DFT results

Experimentally, Mg (P63/mmc) has a C13 of 21.4 GPa (hexagonal, single crystal, 298 K), a C33 of 61 GPa (hcp, single crystal, 298 K), a C44 of 16.6 GPa (hcp, single crystal, 298 K), a Poisson's ratio of 0.29 (hcp, polycrystal), a longitudinal speed of sound of 5.77 km/s (ultrasonic) and a transverse speed of sound of 3.163 km/s (293 K). At the GGA-PBEsol level, alpha-Mg shows an elastic constant C13 of 23.19 GPa, an elastic constant C33 of 71.31 GPa, an elastic constant C44 of 19.92 GPa, a Poisson's ratio (Hill average) of 0.281, a longitudinal speed of sound in a polycrystal of 5.979 km/s and a transverse speed of sound in a polycrystal of 3.297 km/s.
According to GGA-PBE, AgNCO (R3m) has a mean electron effective mass of 0.75 m_e.
According to GGA-PBEsol, tetragonal Pb2SnSSe2 (I4mm, #107) has a bulk modulus of 56 GPa.
At the GGA-PBEsol level, trigonal SrMg2Sb2 (P-3m1, #164) (on the lattice of SrMg2Bi2) (remark: without LO-TO splitting) shows a highest zone-center phonon frequency of 227 cm-1.
At the r²SCAN level, trigonal AuCuSn2 (P-3m1, #164) (remark: without LO-TO splitting) shows a highest zone-center phonon frequency of 204 cm-1.
In the lab, unstrained SrO (NaCl type, Fm-3m) shows a band gap of 6.0 eV (approximate). At the GW (G0W0@PBE) level, B1 SrO (+0.5% biaxial strain in the (111) plane) shows a calculated band gap of 4.9 eV.
At the DFT-LDA level, BeCdSSe (P3m1) (-2.25% biaxial strain in the (0001) plane) shows a mean electron effective mass of 0.12 m_e.
According to MACE-MPA-0 (machine-learned potential), cubic Na (Im-3m, #229) (+2.25% shear strain between [110] and [001]) has an energy relative to the unstrained cell of 0.350 meV/atom and a shear stress of 0.136 GPa.